amorphous SiO2 of low density, one Ar atom, at one cell's bottleneck, in a ring of 9 Si and 9 O atoms, centred 2.78 Å from the nearest atom of the undisturbed glass, closest contact Ar to O 2.93 Å
functional: transition-state theory on r2SCAN+rVV10
remark: not checked against measurements; the glass is a bond-switching model; uncertain by an order of magnitude or more; a real film may be far more permeable
log10 of that cell's dilute-gas permeability in mol/(m s Pa) at 25 °C: -13.6
log10 of that cell's dilute-gas permeability in mol/(m s Pa) at 200 °C: -13.6
log10 of that cell's dilute-gas permeability in mol/(m s Pa) at 400 °C: -13.6
log10 of that cell's dilute-gas permeability in mol/(m s Pa) at 900 °C: -13.6